Computed values

We ran vdW-DF2 on Y2ScNa3O6 (C2/m, #12) (remark: doubtful: it includes the strain energy of another functional's geometry) and found that its formation energy is -3.2 eV/atom.

We ran SevenNet-l3i5 (machine-learned potential) on In2Si2O7 (indium disilicate) (C2/m, #12) and found that its formation energy is -2.2 eV/atom.

When Mg2SnGeO6 (C2/m, #12) is calculated with SevenNet-l3i5 (machine-learned potential), the formation energy is -2.0 eV/atom.

When ScNbS4 (P2/c, #13) is calculated with r2SCAN, the formation energy is -1.4 eV/atom.

When Ag2HgSnS3Se (Cm, #8) is calculated with HSE06, the formation energy is -0.3 eV/atom.

When Ba2Cd2Cu4ZnHg (C222, #21) is calculated with PET-MAD-S 1.6 (machine-learned potential), the formation energy is -0.1 eV/atom.

When Ba3CdO4 (Cmmm, #65) is calculated with r2SCAN, the formation energy is -2.3 eV/atom.

We ran RPA@r2SCAN on Sc3Te2S2 (C2/m) (remark: doubtful: it includes the strain energy of another functional's geometry) and found that its formation energy is -1.8 eV/atom.

When BaIn5 (P6/mmm, #191) is calculated with PBEsol, the formation energy is -0.3 eV/atom.

When TaV2W3 (Amm2, #38) is calculated with MS-PBEl, the formation energy is -0.1 eV/atom.

We ran rMS-RPBEl on AlSiO3 (P-31m, #162) and found that its formation energy is -2.4 eV/atom.

When Ta8AlGaGe2 (P422) is calculated with r2SCAN, the formation energy is -0.3 eV/atom.

When KLiMg2As2 (P4mm) is calculated with PET-OMAD-S (machine-learned potential), the formation energy is -0.6 eV/atom.

When VNiIrPt (Pmmm) is calculated with AM05, the formation energy is -0.4 eV/atom.

We ran PBEsol on In2Sn (C2/m) and found that its formation energy is 0.0 eV/atom.

When HfZrTi2N4 (Pmm2) is calculated with PBEsol, the formation energy is -1.8 eV/atom.